According to r2SCAN, Sr$_3$Rh$_2$O$_6$ (space group R$\bar{3}$c, No. 167) has a Sr RMS displacement per axis at 298 K of 0.076 angstrom, a Rh RMS displacement per axis at 298 K of 0.062 angstrom and an O RMS displacement per axis at 298 K of 0.080 angstrom.